DFT results

sinoite (disilicon dinitride oxide), Si-site vanadium by r²SCAN with HSE06 band edges (remark: less sure for a partly filled d or f shell; the host's gap may be too narrow; this method missed its lab check) -> (+/0) defect level above the top of the valence band 2.08 eV, (+/0) defect level below the bottom of the conduction band 4.54 eV, (0/-) defect level above the top of the valence band 3.64 eV, (0/-) defect level below the bottom of the conduction band 2.97 eV
C on the Se sublattice in 2D Janus WSSe (2H, free-standing monolayer) by r²SCAN+rVV10 (remark: such values missed their lab check) -> (0/-) defect level above the top of the valence band 1.17 eV, (0/-) defect level below the bottom of the conduction band 0.68 eV, ε(0/-1) vs. vacuum -4.50 eV, (-/2-) defect level above the top of the valence band 2.44 eV, (-/2-) defect level below the bottom of the conduction band -0.59 eV, ε(-1/-2) vs. vacuum -3.23 eV